[r2SCAN+U+rVV10] WMoCl6 [R3]: magnetic moment = 0.0 Bohr magnetons per atom
[r2SCAN] Fe₃Cr₅O₁₂ [R3]: magnetic moment = 0.1 Bohr magnetons per atom
[r2SCAN+rVV10] BiSeBr [Pnma]: magnetic moment = 0.0 Bohr magnetons per atom
[r2SCAN+rVV10] filled beta-cristobalite-type CsTaN2 [Fd-3m]: magnetic moment = 0.0 Bohr magnetons per atom
[r2SCAN] KCu2H3O2(SO4)2 [C2/m]: magnetic moment = 0.0 Bohr magnetons per atom
[r2SCAN] KGa₂F₇ [I4/mmm]: magnetic moment = 0.0 Bohr magnetons per atom
[r2SCAN+rVV10] RaIn2Te4 [I422]: magnetic moment = 0.0 Bohr magnetons per atom
[r2SCAN+U] LiMnP2O7 [P21]: magnetic moment = 0.4 Bohr magnetons per atom